Computed values

Compound, Case, Theory, Remark, "Isotropic 177Hf hyperfine splitting constant of the atom bearing the most spin density, in the +1 charge state [MHz]"
an O vacancy near the interface of HfO2 on Si(001), "6.5 Å into the amorphous HfO2 from interface 1, the upper (001) face of Si against HfO2, at a site bonded to 3 Hf", hybrid DFT (HSE06), one site in one model; this method missed its lab check, 136.6